Relaxed structures from a DFT study of Fe on Ga's site at the Sb core of the 30° Shockley partial in GaSb (F-43m)

They can include metastable forms and reference structures, such as a clean host or a free molecule. Learned potentials proposed many of the starting structures, and made any amorphous part.

The defect in the dipole's cell (FeGa287Sb288, net moment 3.1 μB), relaxed in r2SCAN:
576
Lattice="23.1983 -21.2788 1.0439 21.9976 21.2788 -0.9209 0 0 17.3492" pbc="T T T"
Sb 13.517 10.184 -0.393
Ga 16.042 11.054 -0.253
Ga 31.076 11.072 -0.311
Sb 18.6 6.633 -0.201
Sb 26.127 6.624 -0.166
Ga 21.109 7.509 -0.166
Ga 28.623 7.506 -0.222
Sb 21.084 10.166 -0.18
Sb 28.592 10.158 -0.227
Ga 23.59 11.046 -0.174
Sb 16.071 13.719 -0.222
Ga 26.094 14.59 -0.166
Ga 18.655 3.976 -0.13
Ga 26.197 3.97 -0.106
Sb 23.594 13.704 -0.135
Ga 18.593 14.595 -0.147
Sb 26.125 17.246 -0.086
Sb 18.661 17.255 -0.056
Ga 16.429 0.416 0.036
Ga 21.183 18.154 -0.03
Ga 23.825 0.43 0.052
Sb 13.981 -0.43 0.239
Ga 14.031 -3.091 0.316
Ga 29.066 -3.096 0.265
Sb 31.693 -7.501 0.432
Sb 34.228 -3.877 0.433
Ga 11.611 -6.805 0.511
Ga 34.211 -6.564 0.534
Sb 11.629 -4.192 0.523
Sb 9.082 -7.575 0.643
Ga 6.613 -3.123 0.771
Ga 36.774 -3.038 0.928
Sb 6.662 -0.45 0.931
Ga 4.227 0.479 1.045
Sb 44.599 -0.458 1.182
Ga 42.123 0.446 1.25
Sb 4.571 3.121 1.303
Sb 36.936 -0.392 1.411
Ga 7.131 3.98 1.379
Sb 7.184 6.645 1.478
Ga 37.318 4.056 1.624
Sb 37.357 6.695 1.663
Ga 9.72 7.502 1.687
Ga 12.256 11.096 1.75
Sb 12.311 3.049 1.768
Sb 34.833 3.219 1.827
Ga 32.361 7.566 1.801
Sb 32.342 10.205 1.828
Ga 14.821 3.961 1.926
Sb 14.806 6.63 1.853
Sb 29.886 6.635 1.937
Sb 17.309 10.175 1.93
Ga 27.341 11.041 1.95
Ga 29.946 3.98 2.005
Sb 22.369 6.623 2.012
Ga 17.321 7.513 1.951
Ga 24.871 7.504 2.004
Sb 24.842 10.159 1.991
Ga 19.823 11.051 1.986
Sb 19.84 13.711 2.026
Sb 27.336 13.694 1.984
Ga 22.35 14.596 2.044
Sb 10.472 -0.611 2.055
Sb 32.521 -0.436 2.131
Sb 19.932 3.088 2.062
Sb 27.461 3.088 2.065
Ga 22.433 3.967 2.075
Sb 22.405 17.254 2.134
Ga 24.912 18.152 2.11
Sb 25.13 -0.454 2.211
Ga 20.081 0.436 2.242
Ga 27.622 0.434 2.168
Ga 22.769 -17.266 2.348
Sb 17.595 -0.447 2.283
Fe 12.765 0.524 2.331
Sb 20.265 -18.166 2.384
Sb 22.837 -14.61 2.432
Ga 25.349 -13.726 2.441
Ga 22.831 -6.64 2.442
Sb 22.769 -3.986 2.372
Ga 17.742 -3.098 2.399
Ga 25.272 -3.107 2.375
Ga 17.851 -13.707 2.498
Sb 17.855 -11.057 2.525
Sb 25.372 -11.067 2.474
Ga 20.354 -10.175 2.476
Ga 27.888 -10.187 2.52
Sb 20.33 -7.522 2.459
Sb 27.879 -7.527 2.494
Ga 15.313 -6.648 2.542
Sb 15.259 -3.996 2.493
Sb 30.353 -3.978 2.477
Ga 32.863 -3.054 2.53
Ga 30.394 -6.638 2.575
Ga 10.338 -3.206 2.621
Sb 32.941 -11.095 2.683
Ga 12.85 -10.215 2.665
Sb 12.836 -7.575 2.698
Sb 35.477 -7.501 2.738
Ga 34.811 0.706 2.664
Ga 7.832 -6.701 2.828
Sb 7.851 -4.058 2.888
Ga 38.009 -6.655 2.98
Ga 8.159 0.406 2.984
Sb 38.066 -3.992 3.071
Ga 40.614 -3.127 3.165
Sb 3.056 -0.458 3.217
Ga 0.583 0.455 3.287
Sb 40.89 -0.472 3.403
Ga 38.423 0.394 3.51
Sb 8.43 3.043 3.527
Sb 38.541 3.086 3.737
Ga 10.996 3.879 3.887
Sb 10.992 6.575 3.889
Ga 36.113 7.561 3.85
Sb 13.516 10.177 3.946
Ga 33.627 4.171 3.988
Sb 33.591 6.778 3.982
Ga 13.512 7.495 3.996
Ga 31.092 11.057 4.022
Sb 16.122 3.063 4.138
Sb 18.588 6.619 4.135
Ga 28.632 7.517 4.111
Sb 28.597 10.168 4.108
Ga 16.037 11.058 4.087
Sb 16.059 13.727 4.121
Sb 31.209 3.092 4.158
Ga 18.634 3.957 4.205
Ga 26.199 3.968 4.228
Sb 26.138 6.624 4.168
Ga 21.099 7.501 4.172
Sb 21.082 10.161 4.156
Ga 23.589 11.046 4.163
Sb 23.603 13.706 4.2
Ga 18.583 14.596 4.197
Ga 26.108 14.595 4.17
Sb 26.16 17.255 4.248
Ga 31.278 0.41 4.31
Sb 23.708 3.086 4.253
Sb 18.64 17.255 4.296
Ga 21.16 18.152 4.315
Sb 21.389 -0.45 4.395
Sb 28.807 -0.455 4.391
Ga 16.246 0.407 4.428
Ga 23.875 0.433 4.372
Sb 24.002 -18.16 4.511
Ga 26.526 -17.263 4.523
Ga 21.505 -3.103 4.531
Sb 13.75 -0.512 4.529
Ga 19.023 -17.271 4.571
Sb 19.087 -14.613 4.648
Sb 26.6 -14.605 4.614
Ga 21.587 -13.724 4.609
Sb 21.602 -11.066 4.642
Ga 24.109 -10.183 4.639
Sb 24.09 -7.526 4.62
Ga 26.601 -6.65 4.647
Ga 19.076 -6.643 4.63
Sb 19.014 -3.991 4.562
Sb 26.544 -3.994 4.567
Ga 29.05 -3.1 4.609
Ga 29.126 -13.727 4.678
Sb 29.159 -11.061 4.702
Ga 16.607 -10.179 4.705
Sb 16.582 -7.53 4.695
Ga 14.024 -3.127 4.686
Sb 14.12 -11.084 4.799
Ga 31.684 -10.177 4.824
Sb 31.699 -7.5 4.769
Sb 34.247 -3.88 4.767
Ga 11.547 -6.645 4.851
Ga 34.22 -6.566 4.868
Sb 11.526 -3.979 4.859
Sb 9.073 -7.575 4.979
Ga 6.672 -3.138 5.103
Ga 36.816 -3.081 5.245
Sb 6.921 -0.473 5.202
Ga 34.899 0.7 5.177
Ga 4.423 0.453 5.337
Sb 44.513 -0.458 5.554
Ga 42.034 0.449 5.637
Sb 4.598 3.111 5.63
Sb 37.183 -0.463 5.694
Ga 7.146 3.975 5.684
Sb 7.194 6.642 5.802
Ga 37.345 4.061 5.919
Sb 37.366 6.698 5.996
Ga 9.725 7.5 6.017
Sb 34.875 3.198 6.078
Ga 12.256 11.097 6.087
Sb 12.315 3 6.163
Sb 14.793 6.609 6.196
Ga 32.354 7.576 6.185
Sb 32.34 10.211 6.187
Ga 14.834 3.936 6.275
Ga 29.937 3.984 6.304
Sb 22.371 6.622 6.346
Sb 29.879 6.64 6.276
Ga 17.312 7.499 6.287
Ga 24.873 7.501 6.335
Sb 17.305 10.164 6.264
Sb 24.839 10.155 6.327
Ga 19.821 11.043 6.321
Ga 27.338 11.033 6.289
Sb 27.327 13.683 6.328
Sb 32.747 -0.379 6.412
Sb 19.935 3.087 6.392
Sb 27.454 3.088 6.405
Ga 22.436 3.967 6.409
Sb 19.844 13.703 6.358
Ga 22.354 14.593 6.375
Ga 24.921 18.157 6.433
Ga 20.117 0.436 6.538
Ga 27.573 0.434 6.55
Sb 22.413 17.252 6.46
Sb 17.64 -0.459 6.552
Sb 25.095 -0.457 6.576
Sb 20.249 -18.164 6.728
Ga 22.758 -17.264 6.69
Sb 22.766 -3.988 6.714
Ga 17.758 -3.109 6.726
Ga 25.267 -3.109 6.716
Sb 22.831 -14.608 6.772
Ga 17.858 -13.704 6.83
Ga 25.343 -13.717 6.781
Sb 25.373 -11.059 6.812
Ga 20.355 -10.175 6.817
Sb 20.328 -7.522 6.803
Sb 27.889 -7.516 6.83
Ga 22.829 -6.642 6.784
Sb 15.285 -4.03 6.825
Sb 30.377 -3.956 6.808
Ga 12.602 0.391 6.761
Sb 17.857 -11.055 6.866
Ga 27.891 -10.179 6.859
Ga 15.326 -6.676 6.875
Ga 30.408 -6.622 6.908
Ga 32.892 -3.015 6.852
Sb 32.943 -11.097 7.019
Ga 12.85 -10.221 6.967
Sb 12.839 -7.583 6.962
Sb 35.472 -7.501 7.079
Ga 10.315 -3.258 7.137
Ga 7.821 -6.721 7.171
Ga 38.001 -6.651 7.331
Sb 7.822 -4.083 7.26
Sb 38.045 -3.986 7.439
Ga 40.588 -3.116 7.516
Sb 3.109 -0.451 7.479
Ga 7.949 0.471 7.493
Ga 0.634 0.457 7.565
Sb 10.306 -0.666 7.755
Sb 40.767 -0.451 7.799
Ga 38.28 0.483 7.948
Sb 8.396 3.087 7.882
Sb 38.511 3.143 8.089
Sb 10.985 6.574 8.227
Ga 36.111 7.566 8.185
Ga 10.986 3.883 8.251
Ga 33.642 4.009 8.299
Sb 33.626 6.666 8.307
Ga 13.508 7.496 8.335
Sb 13.515 10.176 8.282
Sb 28.592 10.156 8.447
Ga 16.04 11.05 8.422
Ga 31.075 11.068 8.363
Sb 16.162 3.081 8.484
Sb 31.175 3.121 8.484
Ga 18.663 3.976 8.542
Sb 18.6 6.633 8.472
Sb 26.127 6.623 8.508
Ga 21.109 7.508 8.508
Ga 28.622 7.504 8.452
Sb 21.084 10.165 8.495
Ga 23.59 11.045 8.501
Sb 16.069 13.716 8.453
Sb 23.593 13.703 8.539
Ga 18.592 14.594 8.527
Ga 26.093 14.589 8.509
Ga 31.406 0.477 8.555
Sb 23.703 3.083 8.592
Ga 26.197 3.97 8.567
Sb 26.123 17.245 8.589
Sb 18.659 17.254 8.618
Ga 21.181 18.153 8.645
Sb 21.339 -0.452 8.747
Sb 28.913 -0.445 8.688
Ga 16.463 0.442 8.73
Ga 23.828 0.43 8.726
Sb 24.013 -18.16 8.839
Ga 26.535 -17.264 8.848
Sb 14.021 -0.484 8.849
Ga 19.018 -17.267 8.917
Sb 26.604 -14.607 8.942
Ga 21.583 -13.723 8.95
Sb 19.006 -3.99 8.907
Sb 26.555 -3.985 8.902
Ga 21.498 -3.104 8.871
Ga 29.066 -3.095 8.938
Sb 19.081 -14.609 8.989
Ga 29.132 -13.737 9.008
Sb 21.606 -11.066 8.98
Sb 29.16 -11.068 9.037
Ga 16.598 -10.189 9.047
Ga 24.112 -10.18 8.978
Sb 16.572 -7.54 9.044
Sb 24.099 -7.523 8.957
Ga 19.064 -6.644 8.971
Ga 26.609 -6.642 8.982
Ga 14.042 -3.146 8.993
Sb 14.098 -11.065 9.137
Sb 31.693 -7.501 9.107
Sb 34.228 -3.877 9.108
Ga 31.683 -10.18 9.16
Ga 11.613 -6.824 9.181
Ga 34.211 -6.564 9.208
Sb 11.629 -4.212 9.187
Sb 9.08 -7.58 9.316
Ga 6.613 -3.13 9.445
Ga 36.773 -3.038 9.603
Sb 6.657 -0.452 9.606
Ga 4.22 0.479 9.72
Sb 44.598 -0.458 9.856
Ga 42.122 0.446 9.924
Sb 4.571 3.121 9.978
Ga 7.129 3.985 10.046
Sb 36.936 -0.392 10.086
Sb 7.182 6.649 10.151
Ga 37.317 4.056 10.299
Sb 37.356 6.695 10.338
Ga 9.721 7.495 10.359
Ga 12.256 11.095 10.424
Sb 12.357 3.04 10.499
Sb 34.833 3.219 10.502
Sb 14.808 6.63 10.531
Ga 32.361 7.566 10.475
Sb 32.342 10.204 10.503
Ga 14.864 3.967 10.616
Sb 29.887 6.636 10.611
Ga 17.324 7.512 10.626
Sb 17.309 10.173 10.605
Ga 27.34 11.038 10.624
Sb 10.371 -0.676 10.684
Sb 19.937 3.09 10.737
Sb 27.461 3.089 10.739
Ga 22.439 3.968 10.75
Ga 29.946 3.98 10.68
Sb 22.37 6.624 10.686
Ga 24.872 7.503 10.678
Sb 24.841 10.158 10.666
Ga 19.824 11.05 10.66
Sb 19.84 13.711 10.7
Sb 27.333 13.689 10.658
Ga 22.35 14.595 10.718
Sb 32.521 -0.435 10.806
Ga 27.624 0.435 10.842
Sb 22.404 17.254 10.808
Ga 24.911 18.152 10.785
Sb 25.134 -0.454 10.884
Ga 20.097 0.439 10.917
Ga 22.768 -17.266 11.022
Sb 22.773 -3.987 11.047
Sb 17.611 -0.45 10.963
Ga 12.74 0.435 10.958
Sb 20.264 -18.166 11.059
Sb 22.836 -14.61 11.107
Ga 25.347 -13.725 11.115
Sb 25.371 -11.066 11.148
Sb 20.333 -7.525 11.135
Ga 22.833 -6.642 11.117
Ga 17.754 -3.104 11.074
Ga 25.275 -3.107 11.05
Ga 17.851 -13.709 11.175
Sb 17.857 -11.06 11.204
Ga 20.355 -10.177 11.152
Ga 27.886 -10.186 11.193
Sb 27.879 -7.526 11.167
Ga 15.317 -6.66 11.22
Ga 30.393 -6.636 11.248
Sb 15.273 -4.007 11.172
Sb 30.353 -3.976 11.151
Ga 32.863 -3.053 11.204
Ga 12.852 -10.219 11.34
Ga 10.343 -3.264 11.297
Ga 34.81 0.706 11.339
Sb 32.942 -11.1 11.356
Sb 12.837 -7.578 11.374
Sb 35.477 -7.503 11.412
Ga 7.828 -6.712 11.503
Sb 7.844 -4.069 11.562
Ga 38.009 -6.656 11.654
Sb 38.066 -3.993 11.746
Ga 8.114 0.45 11.67
Ga 40.613 -3.128 11.839
Sb 3.053 -0.458 11.893
Ga 0.58 0.455 11.961
Sb 40.89 -0.473 12.077
Ga 38.423 0.394 12.185
Sb 8.435 3.068 12.203
Sb 38.54 3.085 12.411
Ga 36.113 7.562 12.527
Ga 11.006 3.879 12.598
Sb 10.993 6.573 12.562
Sb 13.516 10.178 12.621
Ga 33.627 4.172 12.663
Sb 33.591 6.779 12.657
Ga 13.514 7.497 12.675
Ga 31.095 11.058 12.697
Sb 16.146 3.087 12.832
Sb 31.208 3.092 12.833
Sb 18.594 6.627 12.812
Sb 26.139 6.626 12.843
Ga 21.105 7.506 12.847
Ga 28.634 7.518 12.786
Sb 21.085 10.165 12.831
Sb 28.599 10.169 12.783
Ga 23.592 11.048 12.838
Ga 16.038 11.058 12.762
Sb 16.059 13.727 12.795
Ga 26.109 14.595 12.845
Sb 23.711 3.087 12.929
Ga 18.659 3.969 12.887
Ga 26.202 3.97 12.903
Sb 23.604 13.708 12.874
Ga 18.583 14.596 12.872
Sb 26.16 17.255 12.922
Ga 23.882 0.435 13.046
Ga 31.278 0.41 12.985
Sb 18.64 17.255 12.97
Ga 21.16 18.152 12.99
Sb 21.399 -0.45 13.07
Sb 28.807 -0.454 13.066
Ga 16.291 0.44 13.102
Sb 24.001 -18.16 13.185
Ga 19.023 -17.272 13.246
Ga 26.524 -17.261 13.198
Sb 19.02 -3.993 13.24
Sb 26.545 -3.994 13.243
Ga 21.51 -3.103 13.206
Sb 13.789 -0.468 13.242
Sb 19.087 -14.615 13.324
Sb 26.598 -14.604 13.288
Ga 21.587 -13.724 13.284
Sb 21.603 -11.067 13.318
Ga 24.109 -10.183 13.314
Sb 24.091 -7.527 13.296
Ga 26.602 -6.65 13.322
Ga 19.079 -6.645 13.305
Ga 14.013 -3.117 13.335
Ga 29.051 -3.099 13.283
Ga 29.122 -13.724 13.352
Sb 29.158 -11.059 13.375
Ga 16.607 -10.178 13.382
Sb 16.584 -7.529 13.375
Sb 31.698 -7.496 13.44
Sb 34.247 -3.878 13.441
Sb 14.12 -11.083 13.477
Ga 31.682 -10.172 13.493
Ga 11.552 -6.645 13.528
Ga 34.22 -6.564 13.541
Sb 11.525 -3.978 13.546
Sb 9.075 -7.573 13.654
Ga 6.674 -3.142 13.78
Ga 36.816 -3.081 13.919
Sb 6.919 -0.475 13.888
Ga 34.898 0.7 13.852
Ga 4.422 0.453 14.011
Sb 44.513 -0.458 14.229
Ga 42.034 0.448 14.312
Sb 4.597 3.112 14.304
Sb 37.183 -0.463 14.369
Ga 7.141 3.981 14.369
Sb 7.192 6.648 14.474
Ga 37.345 4.061 14.594
Sb 37.366 6.698 14.672
Ga 9.72 7.517 14.682
Sb 34.875 3.199 14.752
Ga 12.256 11.101 14.76
Sb 12.314 3.017 14.863
Sb 14.795 6.614 14.874
Ga 32.354 7.578 14.86
Sb 17.306 10.166 14.939
Sb 32.341 10.214 14.863
Ga 14.838 3.943 14.969
Ga 29.938 3.986 14.98
Sb 22.374 6.625 15.021
Sb 29.88 6.641 14.951
Ga 17.314 7.503 14.965
Ga 24.874 7.503 15.01
Sb 24.84 10.157 15.002
Ga 19.823 11.044 14.996
Ga 27.339 11.034 14.964
Sb 19.845 13.705 15.033
Sb 27.328 13.684 15.003
Sb 32.747 -0.379 15.087
Sb 19.943 3.091 15.075
Sb 27.455 3.089 15.081
Ga 22.442 3.97 15.086
Ga 22.355 14.594 15.05
Sb 22.414 17.253 15.134
Ga 24.922 18.158 15.108
Sb 17.652 -0.456 15.227
Ga 20.125 0.44 15.21
Ga 27.574 0.435 15.226
Sb 25.096 -0.457 15.253
Sb 20.249 -18.165 15.402
Ga 22.758 -17.265 15.365
Sb 22.831 -14.608 15.447
Sb 22.767 -3.988 15.391
Ga 17.754 -3.107 15.395
Ga 25.268 -3.109 15.391
Ga 17.858 -13.704 15.506
Ga 25.343 -13.717 15.456
Sb 17.857 -11.055 15.542
Sb 25.373 -11.059 15.487
Ga 20.355 -10.175 15.492
Ga 27.891 -10.179 15.534
Sb 20.328 -7.522 15.479
Sb 27.889 -7.516 15.505
Ga 15.321 -6.652 15.546
Ga 22.829 -6.642 15.459
Sb 15.271 -3.999 15.497
Sb 30.377 -3.956 15.483
Ga 32.892 -3.015 15.526
Ga 12.58 0.41 15.478
Ga 12.851 -10.215 15.644
Sb 12.839 -7.575 15.643
Ga 30.408 -6.622 15.582
Sb 32.941 -11.086 15.686
Sb 35.472 -7.498 15.753
Ga 7.822 -6.72 15.847
Ga 10.31 -3.243 15.824
Sb 7.823 -4.083 15.936
Ga 38.002 -6.65 16.006
Sb 38.046 -3.985 16.113
Ga 40.589 -3.115 16.191
Sb 3.111 -0.45 16.155
Ga 0.635 0.457 16.239
Ga 7.959 0.477 16.172
Sb 10.298 -0.665 16.452
Sb 40.768 -0.452 16.474
Ga 38.28 0.483 16.622
Sb 8.398 3.096 16.557
Sb 38.512 3.142 16.763
Ga 10.975 3.939 16.931
Sb 10.977 6.612 16.887
Ga 36.11 7.567 16.86
Ga 33.642 4.01 16.974
Sb 33.626 6.666 16.982
Ga 13.508 7.506 17.011
Ga 31.405 0.477 17.23
Sb 16.16 3.069 17.166
Sb 31.176 3.121 17.159
Sb 23.704 3.084 17.27
Sb 21.336 -0.45 17.424
Sb 28.913 -0.446 17.364
Sb 24.013 -18.16 17.513
Ga 26.535 -17.264 17.524
Ga 21.492 -3.103 17.544
Ga 19.019 -17.267 17.591
Sb 26.605 -14.607 17.617
Ga 21.584 -13.723 17.625
Sb 24.099 -7.523 17.632
Ga 19.061 -6.639 17.644
Sb 18.999 -3.986 17.581
Sb 26.555 -3.985 17.577
Sb 19.082 -14.609 17.664
Ga 29.133 -13.737 17.686
Sb 21.606 -11.065 17.655
Sb 29.161 -11.069 17.712
Ga 16.595 -10.181 17.719
Ga 24.113 -10.18 17.653
Sb 16.566 -7.529 17.713
Ga 26.609 -6.643 17.657
Sb 14.097 -11.063 17.812
Ga 31.683 -10.179 17.834
